Computed values

CuAlSe2 (P3m1, #156) was studied in r²SCAN, where its lattice constant a equals 3.947 Å, its lattice constant c equals 6.486 Å, its density equals 4.714 g/cm³, its mean distance to the nearest neighbour equals 2.364 Å and its mean distance from Se to its 4 nearest neighbours equals 2.428 Å. Experiment gives CuAlSe2 (chalcopyrite, I-42d) a density of 4.69 g/cm³ (298 K).

Within r²SCAN, BaPtSn2 (R-3m, #166) is found to have a density of states within about 0.2 eV of the Fermi level of 0.356 states/eV per atom, a mean Fermi velocity of 6.982 10⁵ m/s, a Drude plasma energy (mean over directions) of 4.193 eV, a Drude plasma energy (in the basal plane) of 4.704 eV, a Drude plasma energy (along c) of 2.914 eV and a resistivity times mean free path, ρλ (mean over directions) of 21.07 10⁻¹⁶ Ω m².

W2GaC (R3m, #160) (+1.2% isotropic strain within the (0001) plane) was studied in optB86b-vdW, where its density of states within about 0.2 eV of the Fermi level equals 0.616 states/eV per atom and its mean Fermi velocity equals 4.749 10⁵ m/s.

Within LDA, MgNiGa (I4mm) is found to have a density of states within about 0.2 eV of the Fermi level of 0.362 states/eV per atom and a mean Fermi velocity of 6.127 10⁵ m/s.